{"compound": "(11-20) In2Ga3As5 surface", "space_group": "R3m", "system": "film thickness 4.1 Å", "method": "PBEsol", "average nearest-neighbor distance ⟨d_NN⟩ [angstrom]": 2.458, "slab thickness between the outermost nuclei [angstrom]": 2.897, "shortest interatomic contact [angstrom]": 2.396}
{"compound": "(100) Rb2PdTe2 surface", "space_group": "Immm", "system": "film thickness 5.9 Å", "method": "LDA", "average nearest-neighbor distance ⟨d_NN⟩ [angstrom]": 2.923, "slab thickness between the outermost nuclei [angstrom]": 4.411, "shortest interatomic contact [angstrom]": 2.532}